| compound | space group | case | method | remark | result | experimental value |
|---|---|---|---|---|---|---|
| triclinic Mg2Nb2O7 | P-1 | free carriers (electrons) | r²SCAN with spin–orbit coupling | The electrons are so heavy that they may hop rather than move in bands, which the calculation assumes | maximum power factor per unit relaxation time (PF/τ) at 300 K 6.6 ×10¹⁰ W/(m K² s); maximum power factor per unit relaxation time (PF/τ) at 600 K 7.4 ×10¹⁰ W/(m K² s); maximum power factor per unit relaxation time (PF/τ) at 900 K 7.2 ×10¹⁰ W/(m K² s) | - |
| orthorhombic AsPRu | Pmn21 | - | DFT-r2SCAN | - | frequency of the highest polar LO mode 464 cm-1 | - |
| BaCu2O3 | Cmmm | - | DFT-r2SCAN | - | averaged Ba self-IFC 101 N/m; averaged Cu self-IFC 230 N/m; averaged O self-IFC 149 N/m | - |
| trigonal BiO6PdSb | P312 | - | DFT-r2SCAN | - | maximum longitudinal piezoelectric coefficient e_33* 0.59 C/m²; largest longitudinal piezoelectric modulus d 5.1 pC/N; maximum shear piezoelectric coefficient d 11.0 pC/N; absolute hydrostatic piezoelectric constant d_h 0.0 pC/N; effective g_33 along the optimum direction 28.0 mV m/N; highest electromechanical coupling constant K² (thickness mode) 0.7 % | - |
| orthorhombic As4K7Ta | Pmn21 | - | r²SCAN+rVV10 and r²SCAN | - | electron–LO-phonon coupling constant α_e 3.21; polaronic binding energy of a conduction electron 62 meV; electron polaron effective mass 2.9 m_0; averaged LO-phonon energy E_LO 18 meV | - |
| tetragonal CuSb3Zr2 | P-4m2 | - | PBEsol with spin–orbit coupling | - | ρ (I ∥ a) at 300 K 34 μΩ-cm; resistivity parallel to c at 300 K 130 μΩ-cm | - |
| orthorhombic Al3GaN4 | Pmn21 | free holes | HSE06 with spin–orbit coupling | - | thermoelectric power at 300 K and a carrier density of 1e+18 cm⁻³ 542 uV/K; thermoelectric power at 300 K and a carrier density of 1e+19 cm⁻³ 346 uV/K; thermoelectric power at 300 K and a carrier density of 1e+20 cm⁻³ 168 uV/K; thermoelectric power at 300 K and a carrier density of 1e+21 cm⁻³ 88 uV/K | - |
| orthorhombic AsIrSe | Pca21 | free holes | r²SCAN with spin–orbit coupling | - | thermoelectric power at 300 K and a carrier density of 1e+18 cm⁻³ 611 uV/K; thermoelectric power at 300 K and a carrier density of 1e+19 cm⁻³ 415 uV/K; thermoelectric power at 300 K and a carrier density of 1e+20 cm⁻³ 232 uV/K; thermoelectric power at 300 K and a carrier density of 1e+21 cm⁻³ 85 uV/K | - |
| Te2Se | P63mc | - | HSE06 with spin–orbit coupling | - | a-axis electrical conductivity per relaxation time σ/τ of the undoped material at 300 K 0.00096 ×10¹⁸ per Ω m s; a-axis electrical conductivity per relaxation time σ/τ of the undoped material at 600 K 0.16 ×10¹⁸ per Ω m s; a-axis electrical conductivity per relaxation time σ/τ of the undoped material at 900 K 1.1 ×10¹⁸ per Ω m s; undoped electrical conductivity over relaxation time along the c axis at 300 K 0.00058 ×10¹⁸ per Ω m s; undoped electrical conductivity over relaxation time along the c axis at 600 K 0.084 ×10¹⁸ per Ω m s; undoped electrical conductivity over relaxation time along the c axis at 900 K 0.57 ×10¹⁸ per Ω m s | - |
| trigonal As2BaCa2 | P-3m1 | - | r²SCAN+rVV10 | - | vibrational Helmholtz energy A_vib at 50 K 25 meV/atom; vibrational Helmholtz energy A_vib at 100 K 19 meV/atom; vibrational Helmholtz energy A_vib at 200 K -4 meV/atom; vibrational Helmholtz energy A_vib at 298 K -39 meV/atom; vibrational Helmholtz energy A_vib at 600 K -189 meV/atom; vibrational Helmholtz energy A_vib at 1000 K -448 meV/atom | - |
| rhombohedral I6K2O18Zr | R-3 | - | DFT-r2SCAN | - | static dielectric constant ε_0 15 | - |
| Gd3AlO6 | Cmc21 | - | r²SCAN and HSE06 | - | largest squared electromechanical coupling factor for thickness-shear vibration 1.3 %; maximum e_31,f 0.43 C/m²; maximum thin-film energy harvesting figure of merit 1.5 GPa | - |
| rhombohedral BiS6Y3 | R-3 | - | r²SCAN+rVV10 | - | root-mean-square displacement of Y along one axis at 0 K 0.041 angstrom; root-mean-square displacement of Bi along one axis at 0 K 0.035 angstrom; root-mean-square displacement of S along one axis at 0 K 0.054 angstrom | - |
| AgCuCdSiSe4 | I-4 | holes | r²SCAN with spin–orbit coupling | The undoped crystal's own electrons and holes change the coefficient by 10 μV/K or more up to 10¹⁸ per cm³ at 600 K and up to 10¹⁹ at 900 K, and the second set's often at heavier doping and lower temperature too. Those values, of which some even have their sign reversed, hang on the gap, and on giving electrons and holes the same relaxation time. r2SCAN usually makes a gap too narrow. HSE06 gives these bands a gap of 1.32 eV | thermoelectric power at 900 K and a carrier density of 1e+18 cm⁻³ -147 uV/K; thermoelectric power at 900 K and a carrier density of 1e+19 cm⁻³ 495 uV/K; thermoelectric power at 900 K and a carrier density of 1e+20 cm⁻³ 376 uV/K; thermoelectric power at 900 K and a carrier density of 1e+21 cm⁻³ 194 uV/K | - |
| A-type dieuropium trioxide | P-3m1 | - | DFT-HSE06 | - | electronic dielectric constant 4.34; refr. index 2.08; optical anisotropy Δn 0.029; sub-bandgap reflectance 0.123; clamped-ion polarisability 9.01 Å³ per formula unit | Eu2O3 (C2/m): refractive index 2.07 (at 589 nm, 7-coordinate polymorph); Eu2O3 (Ia-3): electronic permittivity 4.4 (square of refractive index) |
| tetragonal Hf2O5S2Y2 | I4/mmm | - | DFT-r2SCAN | - | phonon frequency ω of the mode with the highest Raman intensity 612 cm-1; percentage share of the strongest Raman line in the spectrum's area 33; Raman efficiency (strongest line) 160 ×10⁻⁹ per cm per sr; Raman scattering efficiency integrated over the whole spectrum 470 ×10⁻⁹ per cm per sr; mean optical dielectric constant 4.79 | - |